Q: What does r2SCAN+U give for LiCoFe$_{4}$O$_{8}$ (space group F$\bar{4}$3m, #216)?
A: The computed band gap is 0.0 eV.

Q: What does HSE06 hybrid DFT give for NaLuW2O8 (space group I-4m2)?
A: The computed band gap is 5.6 eV.